{"formula": "K1 Lu1 Se2", "sg": "P-3m1", "xc": "HSE06", "lattice constant a [Å]": 4.102, "lattice constant c [Å]": 7.836, "density [g/cm³]": 5.409, "mean distance to the nearest neighbour [Å]": 2.965, "mean distance from Se to its 3 nearest neighbours [Å]": 2.841}
{"formula": "CaPbF6", "sg": "R-3", "xc": "r2SCAN", "remark": "doubtful", "lattice constant a [Å]": 5.522, "lattice constant c [Å]": 15.37}
{"formula": "Cu2 Nb1", "sg": "P6/mmm", "case": "at 12 GPa", "xc": "r2SCAN", "lattice constant a [Å]": 4.175, "lattice constant c [Å]": 2.539, "density [g/cm³]": 9.534, "mean distance to the nearest neighbour [Å]": 2.453, "mean distance from the Cu site to its 11 nearest neighbours [Å]": 2.605}
{"formula": "Hg1 Te5 Zn4", "sg": "Imm2", "xc": "r2SCAN", "lattice constant a [Å]": 4.383, "lattice constant b [Å]": 21.94, "lattice constant c [Å]": 6.202, "density [g/cm³]": 6.127, "mean distance to the nearest neighbour [Å]": 2.664}